Cd2Br3Cl3 (C2), at 0.5 GPa by hybrid DFT (HSE06) -> calculated lowest direct bandgap 3.856 eV
Au3Zn2Al (No. 65), under 5 GPa pressure by DFT-PBEsol -> volume 15.0 A^3/atom
ordered Cd0.25Zn0.75Te0.5Se0.5 (No. 25) by DFT-PBEsol -> formation energy -0.49 eV per atom
Sn2AuI7 (No. 2) by DFT-PBEsol -> formation energy -0.54 eV per atom
ordered In0.75Al0.25Bi (No. 6) by HLE17 -> density of states within about 0.2 eV of the Fermi energy 0.039 states/eV per atom
Pd2In3 (P-3m1) by DFT-PBEsol -> density of states within about 0.2 eV of the Fermi energy 0.297 states/eV per atom, orientationally averaged unscreened plasma frequency 5.645 eV, ω_p (basal plane) 6.032 eV, free-carrier plasma energy in the c direction 4.776 eV, orientation-averaged ρλ product 14.70 10⁻¹⁶ Ω m², ρλ perpendicular to the c-axis 13.21 10⁻¹⁶ Ω m²
TiVCN (P4mm) by SOGGA -> formation energy -1.15 eV per atom
Ba3Al2MoO9 (No. 164) by r2SCAN+D3(BJ)-ATM -> ω_max(Γ) of the simulation cell 751.7 cm⁻¹
TaVGa2 (No. 38) by DFT-PBEsol (remark: without LO-TO splitting) -> ω_max(Γ) 313 cm⁻¹
TaFe4Pd (No. 216) by MACE-MPA-0 (machine-learned potential) -> formation energy -0.16 eV per atom
In2GaNSb2 (No. 156), under biaxial strain of +1.5% in the (11-20) plane by DFT-PBEsol -> electrical resistivity at 300 K 114.2 μΩ cm
ordered CoNiAs0.25P0.75 (No. 107) by PET-OMAD-S (machine-learned potential) -> lowest zone-center optical phonon frequency (negative if imaginary) 50.53 cm⁻¹
SrO3 (No. 41), +1.5% shear, axes [100] and [010] by DFT (r2SCAN) -> static dielectric constant κ 9.0
RbNaCdTe2 (No. 119) by DD-r2SCANH -> calculated lowest direct bandgap 2.281 eV
PbHg3Se2Te2 (No. 8) by DFT-PBEsol (remark: without LO-TO splitting) -> ω_max(Γ) 172 cm⁻¹
reidite (ZrSiO4) (No. 88), under biaxial strain of +0.8% in the (001) plane by hybrid DFT (HSE06) -> lowest zone-center optical phonon frequency (negative if imaginary) 200.6 cm⁻¹
Cu2GaScS4 (I-42m) by MVS -> effective mass of electrons 0.90 m_e
Pt2Mo-type VNi2 (No. 71), +1.6% equibiaxial strain in (010), other strain components zero by MEAM (force field) (remark: doubtful: it relaxed to a cell whose proportions differ from the given one's by over 8%) -> lowest zone-center optical phonon frequency (negative if imaginary) 199.4 cm⁻¹
Tl2PbCl6 (P-3m1) by optB86b-vdW (remark: doubtful: it relaxed to a cell whose proportions differ from the given one's by over 8%) -> calculated lowest direct bandgap 0.922 eV
Ti6BP2 (No. 189) by r2SCAN+rVV10 -> volume 13.9 A^3/atom
Ga6AlAsSb6 (No. 44) by hybrid DFT (HSE06) -> calculated band gap E_g 0.96 eV
Cs2NaAsBr2Cl4 (No. 139) by WC -> effective mass of electrons 0.48 m_e
Nb4ZnAlC2 (P-6m2) by hybrid DFT (HSE06) -> calculated band gap E_g 0.00 eV
Nb3Ti3Ge2Si (No. 189) by DFT (r2SCAN) (remark: doubtful) -> e-ph resistivity at room temperature (I ∥ ab) 104.6 μΩ cm, phonon-limited electrical resistivity ρ_c at room temperature 180.3 μΩ cm, electron-phonon coupling constant λ 0.441, electronic mean free path ℓ at room temperature 2.459 nm